monoclinic Rb5Cl4I(100) [C2/m, No. 12], 13.6 Å slab / HSE06 / theoretical electronic band gap: 4.06 eV
orthorhombic V3AsN(110) [Cmcm, No. 63], 11.7 Å slab / vdW-DF3-opt1 / workfunction: 4.07 eV
rhombohedral PbSnO3(11-20) [R-3c, No. 167], 8.7 Å slab / HSE06 / mean nearest-neighbour (NN) spacing: 2.100 Å / film thickness measured between the outermost atomic centers: 7.884 Å / shortest interatomic distance: 1.941 Å
hexagonal MoNi3 [P6_3/mmc, No. 194], v(Mo)⁰ defect, 24-atom supercell, Ni-rich conditions / r²SCAN / formation enthalpy: 1.07 eV
Nb2WMo [P4/mmm], neutral Mo-on-Nb antisite, 32-atom cell, from the pure elements / PET-OMat-S (machine-learned potential) / formation enthalpy: -0.05 eV
cubic Laves phase LaAl2 [Fd-3m, No. 227], v(La)⁰ defect, 24-atom supercell, Al-rich conditions / HSE06 (remark: doubtful: it includes the strain energy of another functional's geometry) / formation enthalpy: 0.30 eV
rhombohedral Sc4Ru2PdGa(11-20) [R-3m, No. 166], 9.1 Å slab / HSE06 / DOS near EF (about ±0.2 eV): 0.532 states/eV per atom
orthorhombic In2PSb [Amm2, No. 38] / LDA (remark: doubtful: it includes the strain energy of another functional's geometry) / E_form: 0.04 eV/atom
orthorhombic CuGeO3 [Pmma, No. 51], Pt(Ge) defect, substituted fraction x = 1/8 / HSE06+D3(BJ) (remark: not the ground state; doubtful: it includes the strain energy of another functional's geometry) / substitution energy: 7.52 eV
Fe2Al3 [I4/mmm] / r²SCAN / DOS near EF (about ±0.4 eV): 0.839 states/eV per atom / spin polarisation near the Fermi level: -18.32 % / maximum spin magnetic moment on a single atom: 0.117 μ_B
trigonal PtCuAl [P-3m1, No. 164] / PBEsol / DOS near EF (about ±0.4 eV): 0.339 states/eV per atom
rhombohedral ZrTi2VN4 [R-3m, No. 166] / HISS / DOS near EF (about ±0.2 eV): 0.332 states/eV per atom
tetragonal YNbO4 [I4_1/a, No. 88], Te(Nb) defect, 25% Te doping / HSE06 (remark: doubtful: the cells may differ in a second way, such as a distortion that only some of them made, so their differences needn't come from the stated change) / maximum spin magnetic moment on a single atom: 0.199 μ_B
Pt9Zn2Sn [P4/mmm], neutral C interstitial, 24-atom cell / HSE06 / DOS near EF (about ±0.4 eV): 0.414 states/eV per atom
monoclinic Hf3Pt2Se10 [C2/m, No. 12], two-dimensional crystal, 1 ML / r2SCAN+D3(BJ) / hole effective mass (harmonic mean over directions): 0.432 m0
YZnAsO [R-3m], (11-20) surface, 5.9 Å film / SevenNet-0 (machine-learned potential) / E_surf: 0.70 J/m²